{"formula": "marinite lithium manganese sulfate(010) surface", "case": "outermost layer O (out of LiO2), subsurface SO, LiO (out of LiO2) and O", "xc": "r2SCAN+U", "atom-projected moment m of the Mn atoms closest to the surface [μB]": 4.13}
{"formula": "Gd3NbO7(-112) surface", "sg": "No. 2", "case": "outermost layer O, subsurface O and O", "xc": "r2SCAN", "atom-projected moment m of the Gd atoms closest to the surface [μB]": 6.83}
{"formula": "Ag2FeSnSe4(010) surface", "sg": "No. 31", "case": "outermost layer 2 Se, subsurface 2 Ag", "xc": "r2SCAN+rVV10", "atom-projected moment m of the Fe atoms closest to the surface [μB]": 3.34}
{"formula": "GdScO3", "sg": "Pnma", "case": "(121) surface, ending in O over 2 O, O and O", "xc": "r2SCAN", "atom-projected moment m of the Gd atoms closest to the surface [μB]": 6.84}
{"formula": "stranskiite (CuZn2(AsO4)2)", "case": "(011) surface plane, outermost layer Zn, subsurface O", "xc": "r2SCAN", "atom-projected moment m of the Cu atoms closest to the surface [μB]": 0.68}
{"formula": "AgCu3F9", "sg": "P21/m", "case": "(10-2) surface, ending in 2 F over 2 F and AgF", "xc": "r2SCAN", "atom-projected moment m of the Cu atoms closest to the surface [μB]": 0.80}
{"formula": "NbCo2B", "sg": "P21/c", "case": "(010) surface, ending in 2 Co over NbB", "xc": "r2SCAN", "atom-projected moment m of the Co atoms closest to the surface [μB]": 1.48}
{"formula": "YWO4", "sg": "Cmmm", "case": "(010) surface, ending in O over YWO2", "xc": "r2SCAN+U", "atom-projected moment m of the W atoms closest to the surface [μB]": 0.45}
{"formula": "barium nickel vanadate (BaNi2V2O8)", "sg": "No. 148", "case": "(01-15) surface plane, outermost layer O, subsurface 2 O", "xc": "r2SCAN+U", "atom-projected moment m of the Ni atoms closest to the surface [μB]": 1.64}
{"formula": "Fe6Ge2Si(10-10) surface", "sg": "No. 189", "case": "outermost layer Fe, subsurface Ge", "xc": "r2SCAN", "atom-projected moment m of the Fe atoms closest to the surface [μB]": 2.83}
{"formula": "Ba2AgTeO6(001) surface", "sg": "No. 87", "case": "outermost layer half a layer of Ba, subsurface O", "xc": "r2SCAN", "atom-projected moment m of the Ag atoms closest to the surface [μB]": 0.00}
{"formula": "iron pyroborate (Fe2B2O5)", "sg": "No. 2", "case": "(10-1) surface plane, outermost layer O, subsurface Fe, B and 2 O", "xc": "r2SCAN+U", "atom-projected moment m of the Fe atoms closest to the surface [μB]": 3.35}
{"formula": "CaCu2O3(001) surface", "sg": "No. 59", "case": "outermost layer Ca, subsurface O", "xc": "r2SCAN", "remark": "The ionisation energy lies outside the usual range, so it may be wrong", "atom-projected moment m of the Cu atoms closest to the surface [μB]": 0.48}
{"formula": "CaMg2Ni9", "sg": "R-3m", "case": "(0001) surface, ending in half a plane of Ni over Mg", "xc": "r2SCAN", "atom-projected moment m of the Ni atoms closest to the surface [μB]": 0.63}
{"formula": "AgNi(SO4)2", "sg": "P-1", "case": "(010) surface, ending in O (out of SO) over S (out of SO) and O", "xc": "r2SCAN", "atom-projected moment m of the Ni atoms closest to the surface [μB]": 1.62, "atom-projected moment m of the Ag atoms closest to the surface [μB]": 0.40}
{"formula": "Ba3AgUS6(01-12) surface", "sg": "No. 167", "case": "outermost layer half a layer of BaAg, subsurface S", "xc": "r2SCAN+rVV10", "atom-projected moment m of the U atoms closest to the surface [μB]": 1.17}
{"formula": "high-temperature V3O5", "sg": "C2/c", "case": "(10-1) surface, ending in half a plane of O over O and V", "xc": "r2SCAN", "atom-projected moment m of the V atoms closest to the surface [μB]": 1.42}
{"formula": "LiSr3RuO6(11-20) surface", "sg": "No. 167", "case": "outermost layer 2 Sr, subsurface 2 O", "xc": "r2SCAN", "atom-projected moment m of the Ru atoms closest to the surface [μB]": 1.50}
{"formula": "ScMn2BC", "sg": "Cmcm", "case": "(100) surface, ending in ScMn2BC over ScMn2BC", "xc": "r2SCAN", "atom-projected moment m of the Mn atoms closest to the surface [μB]": 2.37}
{"formula": "monoclinic lanthanum nickel manganite(010) surface", "case": "outermost layer 2 O, subsurface La2NiMnO2", "xc": "r2SCAN+U", "atom-projected moment m of the Ni atoms closest to the surface [μB]": 1.61, "atom-projected moment m of the Mn atoms closest to the surface [μB]": 2.61}
{"formula": "Ag2CrTe4(101) surface", "sg": "No. 74", "case": "outermost layer half a layer of Cr, subsurface Ag", "xc": "r2SCAN+rVV10", "atom-projected moment m of the Cr atoms closest to the surface [μB]": 2.35}
{"formula": "LiLa4NiO8(131) surface", "sg": "No. 65", "case": "outermost layer half a layer of O, subsurface 2 La", "xc": "r2SCAN+U", "atom-projected moment m of the Ni atoms closest to the surface [μB]": 0.93}
{"formula": "spherocobaltite (cobalt carbonate)", "case": "(10-10) surface plane, outermost layer O, subsurface CoCO", "xc": "r2SCAN+U", "atom-projected moment m of the Co atoms closest to the surface [μB]": 2.52}
{"formula": "Sc4C(10-11) surface", "sg": "No. 164", "case": "outermost layer Sc, subsurface Sc and C", "xc": "r2SCAN", "atom-projected moment m of the Sc atoms closest to the surface [μB]": 0.02}
{"formula": "Ti2CrPt(101) surface", "sg": "No. 123", "case": "outermost layer half a layer of Cr, subsurface Ti", "xc": "r2SCAN", "atom-projected moment m of the Cr atoms closest to the surface [μB]": 3.46, "atom-projected moment m of the Ti atoms closest to the surface [μB]": 0.68}
{"formula": "diiron silicide (Fe2Si)", "sg": "No. 164", "case": "(10-10) surface plane, outermost layer FeSi, subsurface 2 Fe", "xc": "r2SCAN", "atom-projected moment m of the Fe atoms closest to the surface [μB]": 2.86}
{"formula": "SrMnSbF(101) surface", "sg": "No. 129", "case": "outermost layer Sr, subsurface MnF", "xc": "r2SCAN", "atom-projected moment m of the Mn atoms closest to the surface [μB]": 4.20}
{"formula": "Mn2Al13", "sg": "P-1", "case": "(010) surface, ending in Al over MnAl2", "xc": "r2SCAN", "atom-projected moment m of the Mn atoms closest to the surface [μB]": 2.91}
{"formula": "GdRhSi(101) surface", "sg": "No. 62", "case": "outermost layer Gd2Si, subsurface Rh", "xc": "r2SCAN", "atom-projected moment m of the Gd atoms closest to the surface [μB]": 7.11}
{"formula": "chromium dioxide (CrO2)", "sg": "No. 62", "case": "(101) surface plane, outermost layer O, subsurface O and CrO", "xc": "r2SCAN", "atom-projected moment m of the Cr atoms closest to the surface [μB]": 1.92}
{"formula": "UAsP(001) surface", "sg": "No. 129", "case": "outermost layer P, subsurface U", "xc": "r2SCAN", "atom-projected moment m of the U atoms closest to the surface [μB]": 1.94}
{"formula": "VSiF6(11-20) surface", "sg": "No. 148", "case": "outermost layer F, subsurface F and F", "xc": "r2SCAN+U", "atom-projected moment m of the V atoms closest to the surface [μB]": 2.25}